DFT results

The initial uptake of HfCl4 after the inhibitor bis(dimethylamino)dimethylsilane (100 Pa; a full layer wherever it stays) on bare Cu(111) surface relative to amorphous Al2O3 with 7.2 OH nm⁻² (under 10 Pa of precursor) was studied in transition-state theory on r2SCAN+rVV10 (no better than guessing on published processes) (remark: this method missed its lab check on sticking probabilities; first steps on ideal surfaces, not a film's selectivity; one patch of a glass that a learned potential made; the limits are for a further step that takes 1 s or no time; the slab has a lower form; this approach missed its lab check on selectivity), where its lower limit of the common logarithm of the Cu(111)-to-Al2O3 uptake-rate ratio at 150 °C equals -3.0 and its upper bound on log10 of the uptake-rate ratio, Cu(111) to Al2O3, at 150 °C equals 2.4.